A Pd interstitial (Pd_{i}) in N4ZnZr6 (Cmcm, orthorhombic) was studied in r2SCAN, where its change of the cell's net moment with one Pd atom added equals 0.00 μB.